Computed values

[transition-state theory on rev-vdW-DF2//r2SCAN+rVV10] clean (0001) surface of ruthenium, reaction MoCl5 → MoCl4* + Cl* at a full inhibitor layer of 3-hexyne (bound by hexyne → C6H9* + ½ H2; 3.2 per nm²), lateral cell area 1.57 nm², under 10 Pa of gas (remark: not checked against measurements; a product has no bond to the surface, and might desorb; an unconfirmed saddle; each molecule is taken to wait as the bound ion; the adsorbed precursor is ionized, so this holds only at about one per cell; the product can fall back, so it assumes a further step that takes 1 s; with estimated vibrations): lg(r_net / s⁻¹) per site, competing pathways excluded, T = 250 °C = -1.7, lg(r_net / s⁻¹) per site, competing pathways excluded, T = 400 °C = -4.5, lg(r_net / s⁻¹) per site, competing pathways excluded, T = 550 °C = -6.2
[transition-state theory on r2SCAN+rVV10] clean (110) surface of tungsten, reaction HfCl4 → HfCl3* + Cl* at a full inhibitor layer of 1,3-diisopropylimidazol-2-ylidene (bound by IiPr → C9H15N2* + ½ H2; 1.3 per nm²), lateral cell area 1.48 nm², under 10 Pa of gas (remark: not checked against measurements; the product can fall back, so it assumes a further step that takes 1 s; with estimated vibrations): lg(r_net / s⁻¹) per site, competing pathways excluded, T = 150 °C = 2.8, lg(r_net / s⁻¹) per site, competing pathways excluded, T = 250 °C = 2.3, lg(r_net / s⁻¹) per site, competing pathways excluded, T = 350 °C = 2.1
[transition-state theory on rev-vdW-DF2//r2SCAN+rVV10] non-crystalline SiO2 with 4.1 surface OH groups per square nanometer, reaction [C4H9O3P]H* + Ru(EtCp)(dmpd) → [C4H9O3P]Ru(EtCp)* + Hdmpd (Ru(EtCp)(dmpd) = (2,4-dimethylpentadienyl)(ethylcyclopentadienyl)ruthenium) at a full inhibitor layer of butylphosphonic acid (bound by BuPO3H2 + OH* → PC4H10O3* + H2O; 3.4 per nm²), less one molecule per cell,, lateral cell area 1.45 nm², under 10 Pa of gas (remark: not checked against measurements; from a constrained structure, not a true saddle; one patch of a glass that a learned potential made; the slab has a lower form; with estimated vibrations): lg(r_net / s⁻¹) per site, competing pathways excluded, T = 150 °C = -4.0, lg(r_net / s⁻¹) per site, competing pathways excluded, T = 250 °C = -3.1, lg(r_net / s⁻¹) per site, competing pathways excluded, T = 350 °C = -2.8
[transition-state theory on rev-vdW-DF2//r2SCAN+rVV10] bare Cu(111), reaction Ru(tmm)(CO)3 → Ru(tmm)(CO)2* + CO* (Ru(tmm)(CO)3 = tricarbonyl(trimethylenemethane)ruthenium) at a full inhibitor layer of CF3COOH (bound by CF3COOH → C2O2F3* + ½ H2; 6.1 per nm²), less one molecule per cell,, 1.48 nm² cell, gas at 10 Pa (remark: not checked against measurements; a surface atom is drawn up, over an unknown barrier; an unconfirmed saddle; the inhibitors move aside, over an unknown barrier; the product can fall back, so it assumes a further step that takes 1 s; with estimated vibrations): lg(r_net / s⁻¹) per site, competing pathways excluded, T = 150 °C = -24.9, lg(r_net / s⁻¹) per site, competing pathways excluded, T = 250 °C = -22.6, lg(r_net / s⁻¹) per site, competing pathways excluded, T = 350 °C = -21.1
[transition-state theory on optB88-vdW//r2SCAN+rVV10] non-crystalline HfO2 with 6.7 surface OH groups per square nanometer, reaction O-H* + HfCp2Me2 → O-Hf(C5H5)Me2* + CpH (HfCp2Me2 = bis(cyclopentadienyl)dimethylhafnium) at a full inhibitor layer of (dimethylamino)trimethylsilane (bound by SiMe3(NMe2) + H* → SiC3H9* + C2H7N; 2.5 per nm²), less one molecule per cell,, lateral cell area 1.19 nm², under 10 Pa of gas (remark: not checked against measurements; from a constrained structure, not a true saddle; one patch of a glass that a learned potential made; with estimated vibrations): lg(r_net / s⁻¹) per site, competing pathways excluded, T = 150 °C = -16.6, lg(r_net / s⁻¹) per site, competing pathways excluded, T = 250 °C = -13.6, lg(r_net / s⁻¹) per site, competing pathways excluded, T = 350 °C = -11.8
[transition-state theory on r2SCAN+rVV10] Cu2O(100) with 5.6 bridging OH per nm² (a model of copper's native oxide), reaction Ru(EtCp)2 → C14H17Ru* + H* (by C-H scission, and then H2O leaves to the gas; Ru(EtCp)2 = bis(ethylcyclopentadienyl)ruthenium) at a full inhibitor layer of bis(dimethylamino)dimethylsilane (bound by SiMe2(NMe2)2 + H* → SiC4H12N* + C2H7N; 1.4 per nm²), 1.43 nm² cell, gas at 10 Pa (remark: not checked against measurements; with estimated vibrations): lg(r_net / s⁻¹) per site, competing pathways excluded, T = 150 °C = -10.3, lg(r_net / s⁻¹) per site, competing pathways excluded, T = 250 °C = -8.1, lg(r_net / s⁻¹) per site, competing pathways excluded, T = 350 °C = -6.9
[transition-state theory on r2SCAN+rVV10] amorphous Ta2O5 with 4.7 OH per nm², reaction [C4H9S]* + MoO2Cl2 → Cl* + [C4H9S]MoO2Cl at a full inhibitor layer of butanethiol (bound by BuSH + OH* → C4H9S* + H2O; 3.1 per nm²), less one molecule per cell,, 1.27 nm² cell, gas at 10 Pa (remark: not checked against measurements; one patch of a glass that a learned potential made; the slab has a lower form; with estimated vibrations): lg(r_net / s⁻¹) per site, competing pathways excluded, T = 250 °C = 3.7, lg(r_net / s⁻¹) per site, competing pathways excluded, T = 400 °C = 2.8, lg(r_net / s⁻¹) per site, competing pathways excluded, T = 550 °C = 2.1
[transition-state theory on optB88-vdW//r2SCAN+rVV10] non-crystalline TiO2 with 4.1 surface OH groups per square nanometer, reaction Si(nPr)(OMe)3 → Si(nPr)(OMe)2* + OMe* (Si(nPr)(OMe)3 = trimethoxy(propyl)silane), lateral cell area 1.46 nm², under 10 Pa of gas (remark: r2SCAN+rVV10 missed its lab check on sticking probabilities; one patch of a glass that a learned potential made; the product can fall back, so it assumes a further step that takes 1 s): lg(r_net / s⁻¹) per site, competing pathways excluded, T = 150 °C = 1.0, lg(r_net / s⁻¹) per site, competing pathways excluded, T = 250 °C = -2.0, lg(r_net / s⁻¹) per site, competing pathways excluded, T = 350 °C = -4.4, lg(r_net / s⁻¹) per site, competing pathways excluded, T = 450 °C = -6.1
[transition-state theory on HSE06-D3(BJ)//r2SCAN+rVV10] non-crystalline Al2O3 with 7.2 surface OH groups per square nanometer, reaction MoCl5 → MoCl4* + Cl* at a full inhibitor layer of pivalic acid (bound by tBuCOOH + OH* → C5H9O2* + H2O; 3.6 per nm²), lateral cell area 1.11 nm², under 10 Pa of gas (remark: not checked against measurements; from a constrained structure, not a true saddle; one patch of a glass that a learned potential made; the final products' energy is unknown; the slab has a lower form; with estimated vibrations): lg(r_net / s⁻¹) per site, competing pathways excluded, T = 250 °C = -32.9, lg(r_net / s⁻¹) per site, competing pathways excluded, T = 400 °C = -26.1, lg(r_net / s⁻¹) per site, competing pathways excluded, T = 550 °C = -21.8
[transition-state theory on optB88-vdW//r2SCAN+rVV10] amorphous Si3N4 with surface densities of 4.3 NH2 and 4.3 NH per nm², reaction Mo(CO)6 → MoC6O6(NH2)* (in which the surface's Si-N bond parts, with what it took from the surface in brackets) at a full inhibitor layer of 2,2,6,6-tetramethyl-3,5-heptanedione (enol) (bound by Hthd + NH2* → C11H19O2* + NH3; 1.7 per nm²), less one molecule per cell,, lateral cell area 1.16 nm², under 10 Pa of gas (remark: not checked against measurements; its edge-sharing tetrahedra may be unusually reactive; one patch of a glass that a learned potential made; the product can fall back, so it assumes a further step that takes 1 s; the reference layer relaxed to a lower form; the slab has a lower form; with estimated vibrations): lg(r_net / s⁻¹) per site, competing pathways excluded, T = 150 °C = -9.8, lg(r_net / s⁻¹) per site, competing pathways excluded, T = 250 °C = -8.1, lg(r_net / s⁻¹) per site, competing pathways excluded, T = 350 °C = -8.3
[transition-state theory on rev-vdW-DF2//r2SCAN+rVV10] clean (110) surface of molybdenum, reaction HfCp(OMe)3 → Hf(C5H5)(OMe)2* + OMe* (HfCp(OMe)3 = (cyclopentadienyl)trimethoxohafnium), lateral cell area 1.12 nm², under 10 Pa of gas (remark: this method missed its lab check on sticking probabilities; the product can fall back, so it assumes a further step that takes 1 s; with estimated vibrations): lg(r_net / s⁻¹) per site, competing pathways excluded, T = 150 °C = 3.5, lg(r_net / s⁻¹) per site, competing pathways excluded, T = 250 °C = 2.7, lg(r_net / s⁻¹) per site, competing pathways excluded, T = 350 °C = 2.2, lg(r_net / s⁻¹) per site, competing pathways excluded, T = 450 °C = 1.7
[transition-state theory on rev-vdW-DF2//r2SCAN+rVV10] bare TiN(100), reaction MoCp2H2 → MoH2(C5H5)* + C5H5* (MoCp2H2 = bis(cyclopentadienyl)dihydridomolybdenum) at a full inhibitor layer of acetylacetone (enol) (bound by Hacac → C5H7O2* + ½ H2; 3.4 per nm²), less one molecule per cell,, 1.78 nm² cell, gas at 10 Pa (remark: not checked against measurements; a structure isn't fully relaxed; from a constrained structure, not a true saddle; its electronic state is in doubt; the final products' energy is unknown; with estimated vibrations): lg(r_net / s⁻¹) per site, competing pathways excluded, T = 150 °C = -42.3, lg(r_net / s⁻¹) per site, competing pathways excluded, T = 250 °C = -34.3, lg(r_net / s⁻¹) per site, competing pathways excluded, T = 350 °C = -28.9